Computed values

According to r2SCAN+rVV10 on rev-vdW-DF2 geometries, an ordered monolayer of the thiol C12H10S (R-SH → RS* + ½ H2, R = biphenyl-4-yl) on adsorbate-free Mo(110) surface (coverage 4.77 molecules nm⁻², 2 per surface cell) (remark: this kind of calculation missed its lab check; such changes were mostly too negative) has a change in work function on coating of -1.71 eV.
According to r2SCAN+rVV10 on rev-vdW-DF2 geometries, an ordered monolayer of the carboxylic acid C11H5F17O2 (R-COOH → RCOO* + ½ H2, R = 1H,1H,2H,2H-perfluorodecyl) on adsorbate-free Ru(0001) surface (coverage 2.65 molecules nm⁻², 1 per surface cell) (remark: this kind of calculation missed its lab check; such changes were mostly too negative) has a change in work function on coating of -0.58 eV.
At the optB88-vdW on rev-vdW-DF2 geometries level, an ordered monolayer of the sulfonic acid C12H26O3S (R-SO3H → RSO3* + ½ H2, R = dodecyl) on adsorbate-free Cu(100) surface (coverage 3.94 molecules nm⁻², 1 per surface cell) (remark: this kind of calculation missed its lab check; such changes were mostly too negative; noisy by about 0.05 eV) shows a change in work function on coating of -1.88 eV.
According to r2SCAN+rVV10 on rev-vdW-DF2 geometries, an ordered monolayer of the thiol C4H10S (R-SH → RS* + ½ H2, R = butyl) on adsorbate-free Ni(111) surface (coverage 4.81 molecules nm⁻², 1 per surface cell) (remark: this kind of calculation missed its lab check; such changes were mostly too negative) has a change in work function on coating of -1.52 eV.
At the optB88-vdW on rev-vdW-DF2 geometries level, an ordered monolayer of the amine C4H11N (R-NH2 → RNH2*, R = butyl) on adsorbate-free W(110) surface (coverage 4.04 molecules nm⁻², 2 per surface cell) (remark: this kind of calculation missed its lab check; such changes were mostly too negative; noisy by about 0.05 eV) shows a change in work function on coating of -2.71 eV.
At the r2SCAN+rVV10 on rev-vdW-DF2 geometries level, an ordered monolayer of the thiol C18H38S (R-SH → RS* + ½ H2, R = octadecyl) on bare Pt(111) (3.75 molecules per nm², 1 per cell) (remark: this kind of calculation missed its lab check; such changes were mostly too negative) shows a change in work function on coating of -2.08 eV.
According to optB88-vdW on rev-vdW-DF2 geometries, an ordered monolayer of the silanetriol C2H8O3Si (O-H* + R-Si(OH)3 → O-Si(OH)2R* + H2O, R = ethyl) on OH-terminated α-Al$_{2}$O$_{3}$(0001) with a bridging OH density of 15.3 nm⁻² (coverage 5.11 molecules nm⁻², 1 per surface cell) (remark: this kind of calculation missed its lab check; such changes were mostly too negative; the silanes aren't cross-linked) has a change in work function on coating (the step in the vacuum level, with no band bending) of 0.99 eV.
According to optB88-vdW on rev-vdW-DF2 geometries, an ordered monolayer of the thiol C12H10S (R-SH → RS* + H*, R = biphenyl-4-yl, H* on a surface anion) on clean monoclinic HfO$_{2}$($\bar{1}$11) (coverage 4.58 molecules nm⁻², 2 per surface cell) (remark: this kind of calculation missed its lab check; such changes were mostly too negative; protons moved, so the layer isn't quite the equation's product) has a change in work function on coating (the step in the vacuum level, with no band bending) of -1.15 eV.
According to BEEF-vdW on rev-vdW-DF2 geometries, an ordered monolayer of the silanetriol C12H28O3Si (O-H* + R-Si(OH)3 → O-Si(OH)2R* + H2O, R = dodecyl) on α-quartz SiO2(0001) with 9.7 geminal silanols per nm² (3.25 molecules per nm², 2 per cell) (remark: this kind of calculation missed its lab check; such changes were mostly too negative; the silanes aren't cross-linked) has a change in work function on coating (the step in the vacuum level, with no band bending) of 0.31 eV.
At the r2SCAN+rVV10 on rev-vdW-DF2 geometries level, an ordered monolayer of the alkene C6H12 (Si-H* + R-CH=CH2 → Si-CH2CH2R*, R = butyl) on H-passivated Si(111) surface with one H per top-layer Si (coverage 3.13 molecules nm⁻², 2 per surface cell) (remark: this kind of calculation missed its lab check; such changes were mostly too negative) shows a change in work function on coating (the step in the vacuum level, with no band bending) of -0.61 eV.
According to optB88-vdW on rev-vdW-DF2 geometries, an ordered monolayer of the phosphonic acid C6H7O3P (R-PO(OH)2 → RPO3H* + ½ H2, R = phenyl) on bare TiN(100) (3.2 molecules per nm², 2 per cell) (remark: this kind of calculation missed its lab check; such changes were mostly too negative; noisy by about 0.05 eV) has a change in work function on coating of -0.23 eV.
According to BEEF-vdW on rev-vdW-DF2 geometries, an ordered monolayer of the amine C18H39N (R-NH2 → RNH2*, R = octadecyl) on bare anatase TiO2(101) (5.17 molecules per nm², 2 per cell) (remark: this kind of calculation missed its lab check; such changes were mostly too negative) has a change in work function on coating (the step in the vacuum level, with no band bending) of -2.87 eV.
At the BEEF-vdW on rev-vdW-DF2 geometries level, an ordered monolayer of the thiol C4H10S (R-SH → RS* + ½ H2, R = butyl) on adsorbate-free Ag(111) surface (coverage 5.56 molecules nm⁻², 2 per surface cell) (remark: this kind of calculation missed its lab check; without the metal adatoms that real thiolates bind; such changes were mostly too negative) shows a change in work function on coating of -0.70 eV.
According to BEEF-vdW on rev-vdW-DF2 geometries, an ordered monolayer of the phosphonic acid C4H11O3P (R-PO(OH)2 → RPO3H* + H*, R = butyl, H* on a surface anion) on clean (111) facet of Cu$_{2}$O (coverage 3.23 molecules nm⁻², 1 per surface cell) (remark: this kind of calculation missed its lab check; such changes were mostly too negative; a non-stoichiometric surface may be more stable; includes a rearrangement of the surface) has a change in work function on coating (the step in the vacuum level, with no band bending) of -0.77 eV.
According to rev-vdW-DF2, an ordered monolayer of the thiol C8H18S (R-SH → RS* + ½ H2, R = octyl) on adsorbate-free Rh(111) surface (coverage 4.6 molecules nm⁻², 2 per surface cell) (remark: this kind of calculation missed its lab check; such changes were mostly too negative) has a change in work function on coating of -1.73 eV.
According to BEEF-vdW on rev-vdW-DF2 geometries, an ordered monolayer of the alcohol C12H26O (R-OH → RO* + H*, R = dodecyl, H* on a surface anion) on clean monoclinic WO$_{3}$(001) (coverage 1.84 molecules nm⁻², 1 per surface cell) (remark: this kind of calculation missed its lab check; such changes were mostly too negative; protons moved, so the layer isn't quite the equation's product) has a change in work function on coating (the step in the vacuum level, with no band bending) of -1.08 eV.